With DFT-r2SCAN, we obtain for Li2Hg2Al in R-3m, no. 166 a total magnetic moment per atom of 0.00 Bohr magnetons per atom.